r2SCAN gives cubic N8ScZr6 in Fm-3m a relative spread of the superconducting gap over the Fermi surface (r2SCAN, with any SOC correction) of 19 %, a London magnetic penetration depth of the defect-free crystal (r2SCAN plus any SOC correction) of 44 nm, an intrinsic coherence length ξ0 (r²SCAN, SOC-corrected where applicable) of 478 nm, a λ⟨ω²⟩ (r2SCAN, with any SOC correction) of 975 meV², a logarithmic average phonon frequency ω_log in r2SCAN, including any spin-orbit correction of 36.7 meV and a thermodynamic critical field μ₀H_c(T = 0 K) of 12 mT.
r2SCAN predicts that orthorhombic RuTcY in Cmcm has a relative spread of the superconducting gap over the Fermi surface (r2SCAN, with any SOC correction) of 57 %, a London magnetic penetration depth of the defect-free crystal (r2SCAN plus any SOC correction) of 62 nm, an intrinsic coherence length ξ0 (r²SCAN, SOC-corrected where applicable) of 163 nm, a λ⟨ω²⟩ (r2SCAN, with any SOC correction) of 158 meV² and a logarithmic average phonon frequency ω_log in r2SCAN, including any spin-orbit correction of 13.9 meV.
r2SCAN gives ω-zirconium in P6/mmm a relative spread of the superconducting gap over the Fermi surface (r2SCAN, with any SOC correction) of 40 %, a London magnetic penetration depth of the defect-free crystal (r2SCAN plus any SOC correction) of 62 nm, an intrinsic coherence length ξ0 (r²SCAN, SOC-corrected where applicable) of 178 nm, a λ⟨ω²⟩ (r2SCAN, with any SOC correction) of 149 meV² and a logarithmically averaged phonon energy ħω_log of 14.9 meV.
r2SCAN predicts that tetragonal LaSi2 (lanthanum disilicide) in P42/mmc has a relative spread of the superconducting gap over the Fermi surface (r2SCAN, with any SOC correction) of 24 %, a London magnetic penetration depth of the defect-free crystal (r2SCAN plus any SOC correction) of 61 nm, an intrinsic coherence length ξ0 (r²SCAN, SOC-corrected where applicable) of 117 nm, a λ⟨ω²⟩ (r2SCAN, with any SOC correction) of 449 meV² and a logarithmic average phonon frequency ω_log in r2SCAN, including any spin-orbit correction of 20.0 meV.
r2SCAN predicts that V4SiC3 in P63/mmc has a relative spread of the superconducting gap over the Fermi surface (r2SCAN, with any SOC correction) of 68 %, a London magnetic penetration depth of the defect-free crystal (r2SCAN plus any SOC correction) of 70 nm, an intrinsic coherence length ξ0 (r²SCAN, SOC-corrected where applicable) of 17 nm, a λ⟨ω²⟩ (r2SCAN, with any SOC correction) of 1407 meV² and a logarithmically averaged phonon energy ħω_log of 31.7 meV.
r2SCAN predicts that rhombohedral N3Ti4 in R-3m has a relative spread of the superconducting gap over the Fermi surface (r2SCAN, with any SOC correction) of 52 %, a London magnetic penetration depth of the defect-free crystal (r2SCAN plus any SOC correction) of 67 nm, an intrinsic coherence length ξ0 (r²SCAN, SOC-corrected where applicable) of 118 nm, a λ⟨ω²⟩ (r2SCAN, with any SOC correction) of 949 meV² and a logarithmic average phonon frequency ω_log in r2SCAN, including any spin-orbit correction of 34.7 meV.
r2SCAN gives cubic Al3CZr3 in Fd-3m a relative spread of the superconducting gap over the Fermi surface (r2SCAN, with any SOC correction) of 29 %, a London magnetic penetration depth of the defect-free crystal (r2SCAN plus any SOC correction) of 118 nm, a ξ_clean of 29 nm, a λ⟨ω²⟩ (r2SCAN, with any SOC correction) of 513 meV² and a logarithmic average phonon frequency ω_log in r2SCAN, including any spin-orbit correction of 21.5 meV.
r2SCAN gives orthorhombic Nb4NiZr4 in Cmc21 a relative spread of the superconducting gap over the Fermi surface (r2SCAN, with any SOC correction) of 31 %, a London magnetic penetration depth of the defect-free crystal (r2SCAN plus any SOC correction) of 94 nm, a ξ_clean of 17 nm, a λ⟨ω²⟩ (r2SCAN, with any SOC correction) of 226 meV² and a logarithmic average phonon frequency ω_log in r2SCAN, including any spin-orbit correction of 11.9 meV.
r2SCAN gives orthorhombic CdSi7Sr4 in Fmm2 a relative spread of the superconducting gap over the Fermi surface (r2SCAN, with any SOC correction) of 36 %, a London magnetic penetration depth of the defect-free crystal (r2SCAN plus any SOC correction) of 71 nm, an intrinsic coherence length ξ0 (r²SCAN, SOC-corrected where applicable) of 67 nm, a λ⟨ω²⟩ (r2SCAN, with any SOC correction) of 332 meV² and a logarithmic average phonon frequency ω_log in r2SCAN, including any spin-orbit correction of 14.0 meV.
r2SCAN gives orthorhombic C3N2NbTi4 in Immm a relative spread of the superconducting gap over the Fermi surface (r2SCAN, with any SOC correction) of 73 %, a London magnetic penetration depth of the defect-free crystal (r2SCAN plus any SOC correction) of 45 nm, an intrinsic coherence length ξ0 (r²SCAN, SOC-corrected where applicable) of 83 nm, a λ⟨ω²⟩ (r2SCAN, with any SOC correction) of 1348 meV² and a logarithmically averaged phonon energy ħω_log of 38.2 meV.
r2SCAN predicts that Zr8Tc in C2/m has a relative spread of the superconducting gap over the Fermi surface (r2SCAN, with any SOC correction) of 26 %, a London magnetic penetration depth of the defect-free crystal (r2SCAN plus any SOC correction) of 88 nm, a ξ_clean of 36 nm, a λ⟨ω²⟩ (r2SCAN, with any SOC correction) of 191 meV² and a logarithmic average phonon frequency ω_log in r2SCAN, including any spin-orbit correction of 13.5 meV.
r2SCAN gives tetragonal AgCu2H3Pd4 in I4mm a relative spread of the superconducting gap over the Fermi surface (r2SCAN, with any SOC correction) of 174 %, a London magnetic penetration depth of the defect-free crystal (r2SCAN plus any SOC correction) of 46 nm, an intrinsic coherence length ξ0 (r²SCAN, SOC-corrected where applicable) of 130 nm, a λ⟨ω²⟩ (r2SCAN, with any SOC correction) of 961 meV² and a logarithmically averaged phonon energy ħω_log of 25.0 meV.
r2SCAN predicts that rhombohedral O7Sc8 in R-3m has a relative spread of the superconducting gap over the Fermi surface (r2SCAN, with any SOC correction) of 46 %, a London magnetic penetration depth of the defect-free crystal (r2SCAN plus any SOC correction) of 84 nm, a ξ_clean of 12 nm, a λ⟨ω²⟩ (r2SCAN, with any SOC correction) of 785 meV² and a logarithmic average phonon frequency ω_log in r2SCAN, including any spin-orbit correction of 16.8 meV.
r2SCAN gives trigonal Sc3Tc16ZnZr4 in P3m1 a relative spread of the superconducting gap over the Fermi surface (r2SCAN, with any SOC correction) of 23 %, a London magnetic penetration depth of the defect-free crystal (r2SCAN plus any SOC correction) of 110 nm, an intrinsic coherence length ξ0 (r²SCAN, SOC-corrected where applicable) of 11 nm, a λ⟨ω²⟩ (r2SCAN, with any SOC correction) of 314 meV² and a logarithmically averaged phonon energy ħω_log of 14.0 meV.
r2SCAN gives rhombohedral CN3Ti4 in R-3m a relative spread of the superconducting gap over the Fermi surface (r2SCAN, with any SOC correction) of 44 %, a London magnetic penetration depth of the defect-free crystal (r2SCAN plus any SOC correction) of 39 nm, an intrinsic coherence length ξ0 (r²SCAN, SOC-corrected where applicable) of 94 nm, a λ⟨ω²⟩ (r2SCAN, with any SOC correction) of 1184 meV² and a logarithmic average phonon frequency ω_log in r2SCAN, including any spin-orbit correction of 36.3 meV.
r2SCAN gives orthorhombic LiO3Sc2 in Cmmm a relative spread of the superconducting gap over the Fermi surface (r2SCAN, with any SOC correction) of 183 %, a London magnetic penetration depth of the defect-free crystal (r2SCAN plus any SOC correction) of 52 nm, an intrinsic coherence length ξ0 (r²SCAN, SOC-corrected where applicable) of 302 nm, a λ⟨ω²⟩ (r2SCAN, with any SOC correction) of 794 meV² and a logarithmic average phonon frequency ω_log in r2SCAN, including any spin-orbit correction of 37.3 meV.